When a sheet of WSnS4 (Pmmn) (3 layers) is calculated with r2SCAN+rVV10, the cleavage energy is 0.37 J/m2.

We ran r2SCAN on Fe<sub>4</sub>Ge(110) surface (No. 87) (4.4 Å film) (remark: doubtful: it includes the strain energy of another functional's geometry) and found that its surface energy is 2.74 J/m2.

In the lab, CdTe (cubic, F-43m) shows an electron affinity of 4.28 eV. We ran HSE06 on the (001) surface of CdTe (P42/mnm) (11.5 Å film) and found that its electron affinity is 3.60 eV.

When Mn<sub>Pt</sub> in L12-ordered Pt<sub>3</sub>Co (1 in 24) is calculated with PBEsol, the density of states within about 0.4 eV of the Fermi level is 1.308 states/eV per atom, the spin polarisation near the Fermi level is -38.54 %, the net spin moment of the cell is 25.14 μB and the largest spin moment on one atom is 3.315 μB.

When Ge<sub>Al</sub> (site 1 of 3) in Al<sub>3</sub>Ga<sub>2</sub>In<sub>3</sub>As<sub>8</sub> (No. 8) (1 in 9) is calculated with PET-OMat-S+D3(BJ) (machine-learned potential), the substitution energy is 1.11 eV.

When CrSc<sub>2</sub>C<sub>2</sub>(001) surface (No. 12) (16.5 Å film) is calculated with PBEsol, the surface energy is 2.23 J/m2.

We ran r2SCAN on Rb substituting for Ba in BaAg3In4 (P4/mmm) (1 in 4) and found that its substitution energy is 1.59 eV.

We ran HSE06 on In<sub>Sn</sub> in Sn<sub>2</sub>SrCs<sub>2</sub>S<sub>4</sub> (No. 12) (1 in 6) and found that its calculated widest gap near the Fermi level is 0.879 eV and its calculated gap between filled and empty levels is 0.000 eV.